Simulation summary

compound; symmetry; case; method; remark; result
the transition state of the gas-phase oxidative addition Rh(EtCp) + HI → RhH(EtCp)I; -; triplet path; ωB97X-D3(BJ); -; "distance between the I and H atoms of the bond being broken 1.63 Å; order of the breaking iodine-hydrogen bond from Mayer analysis 0.90; forming Rh–I bond length 2.66 Å; Rh–I Mayer bond order (forming bond) 0.52; forming Rh–H bond length 2.56 Å; Rh–H Mayer bond order (forming bond) 0.07"
surface reaction CH3CH(a) → CH2CH(a) + H(a) on the Si termination of HfSi(210) (unit cell axes b < c < a); -; -; r²SCAN+rVV10//rev-vdW-DF2; not checked against measurements; reaction energy with each species adsorbed separately 0.44 eV
monoclinic HfO2; P21/c; S on O's site next to Sr on Hf's site, in its lowest form at each charge; hybrid DFT (HSE06); "its two charges lie on unlike sites or axes; not checked against measurements"; "CTL (+2/0) referenced to the valence band edge, cell volume changed hydrostatically by -1.5% 2.075 eV; CTL (+2/0) referenced to the valence band edge, cell volume changed hydrostatically by +1.5% 2.132 eV; (+2/0) charge transition level above the VBM at -2% biaxial strain in the (001) plane 2.182 eV; (+2/0) charge transition level above the VBM at +2% biaxial strain in the (001) plane 2.109 eV; defect level E(+2/0) − E_v, uniaxially stressed along [100] to -1% strain 2.101 eV; defect level E(+2/0) − E_v, uniaxially stressed along [100] to +1% strain 2.100 eV"
product complex of the gas-phase protolysis Co(Me-amd)2 + HI → Co(Me-amd)I + HMe-amd; -; "quartet; HMe-amd: N,N'-dimethylacetamidine, Me-amd: N,N'-dimethylacetamidinate"; ωB97X-D3(BJ); -; "entropy change from the isolated reactants at 298 K and 1 bar -139.9 J/(mol K); sum of Hirshfeld charges on the atoms of the first reactant 0.24 e; summed atomic spin populations Σρ_spin of the reactant 1 fragment 2.91"
polar orthorhombic (Pca21) Hf0.25Zr0.75O2 with La on 6.25% of the cation sites and compensating vacancies on 1.56% of the O sites; -; stress-free, one quasi-random Zr23Hf7La2O63 cell; DFT-PBEsol; -; "one third of the trace of the static dielectric tensor at fixed strain 26.4; ε_a at fixed strain (static, long axis) 23.0; low-frequency dielectric constant along [010], clamped cell 27.9; polar-axis (c) static dielectric constant, strain-clamped 28.1"
Mo(110), with half a layer of O in threefold hollows (2×1); -; "C atom (bonded to 3 H and C; C-C 1.51 Å) of intact adsorbed Hf(NEtMe)4, coverage 0.55 per nm²"; r²SCAN ΔSCF on r²SCAN+rVV10 geometries; "its lab check passed, but had no case like this; at best metastable, as a reacted form is lower"; E_B(C 1s) (E_F = 0, calibrated to one experimental line) 284.19 eV
CH2OH/Ru(10-15) precovered with dmbd at a density of 1.2 nm⁻²; -; 1.69 nm² cell, dmbd: 2,3-dimethylbutadiene; RPBE//rev-vdW-DF2; "the same calculation in rev-vdW-DF2 missed its lab check on clean surfaces; the clean surface's cell may differ in width"; change in adsorption energy relative to the clean surface (positive = weaker binding) 0.04 eV
reaction Zr(MeCp)(CH3)* → Zr(MeCp)* + CH3* on Al-terminated D023-ZrAl3(110); -; -; harmonic transition-state theory on r²SCAN+rVV10//rev-vdW-DF2; the same calculation in rev-vdW-DF2 missed its lab check on barriers; "base-10 logarithm of the forward reaction rate constant in s⁻¹ at 200 °C 7.1; base-10 logarithm of the forward reaction rate constant in s⁻¹ at 300 °C 8.3; base-10 logarithm of the forward reaction rate constant in s⁻¹ at 400 °C 9.1; log10 of the reverse rate constant in s⁻¹ at 300 °C, per site at unit coverages 6.9"
added iridium atom in amorphous SiO2 of normal density made by bond switching; -; Fermi level at mid-gap; PBEsol on r²SCAN geometries; "not checked against measurements; the glass is a bond-switching model"; lowest-energy charge state 0.00 e
amorphous InGaZnO4 (a-InGaZnO4); -; "O atom (bonded to 2 In and 1 Ga; 3.16 Å from the defect) at interstitial H (charge +1; as a hydroxyl; nearest metals Ga at 2.3 Å, In at 2.5 Å, Zn at 2.5 Å, In at 2.8 Å and In at 3.4 Å)"; DFT (r2SCAN); "not checked against measurements; a learned potential made the glass; includes a lasting rearrangement of the glass; without the cell's charged background, about 0.2 eV higher per unit of positive charge; with the core hole its sign may differ"; "initial-state O 1s core-level binding energy shift relative to the O average in the defect-free film -0.77 eV; O 1s BE shift (initial state only, same atom, defective minus pristine) -0.19 eV"
Ti2CN; I41/amd; vacancy-assisted diffusion of substitutional Sn on Ti sites, an ordered alloy; RPBE on r²SCAN geometries; not checked against measurements; solute–vacancy binding energy (positive = attractive) 0.31 eV
H2O* + Cl* → HCl* + OH* over Al/Cu-terminated η2-CuAl(001), axes labelled so that b < c < a; -; -; harmonic transition-state theory on optB88-vdW//rev-vdW-DF2; the same calculation in rev-vdW-DF2 missed its lab check on barriers; log10 of the reverse rate constant in s⁻¹ at 300 °C, per site at unit coverages 12.0
H/Ge(001)-(2×1), H-covered everywhere but the reaction site; -; "reaction SiH3Cl(g) → SiH3* + Cl* (dissociative adsorption; SiH3 goes to the Ge atom and Cl to the Sn atom) at the two atoms of one dimer (bare Ge and bare Sn), 2.56 nm² cell"; RPBE//r²SCAN+rVV10; not checked against measurements; "adsorption energy of the reactant before it reacts (negative values mean binding) 0.27 eV; reaction energy from separated reactants to product -0.71 eV"
RuCp2 adsorbed on bare zinc-blende ZnS(110); -; coverage 0.82 per nm², intact; ωB97M-V//r²SCAN+rVV10; the same calculation in r2SCAN+rVV10 missed its lab check; energy of adsorption, negative when adsorption is favorable -0.75 eV
Si2CN4; Aea2; Co_i center; DFT (r2SCAN); a lower state may be missing; "number of unpaired electrons (q = +2) 3; number of unpaired electrons (q = +1) 2; number of unpaired electrons (q = 0) 1; number of unpaired electrons (q = -2) 1; number of unpaired electrons (q = -3) 0.0; μ_Co in the PAW sphere at defect charge state q = +2 2.54 Bohr magnetons"
gaseous Zn(CF3)2; -; name: bis(trifluoromethyl)zinc; binary-encounter-Bethe (BEB) theory on G0W0 levels//ωB97X-D3(BJ); not checked against measurements; "total cross section for ionization by electron impact at 12 eV 0.0287 Å²; total cross section for ionization by electron impact at 15 eV 0.299 Å²; total cross section for ionization by electron impact at 20 eV 1.72 Å²; total cross section for ionization by electron impact at 30 eV 5.49 Å²; total cross section for ionization by electron impact at 50 eV 9.78 Å²; total cross section for ionization by electron impact at 70 eV 11.7 Å²"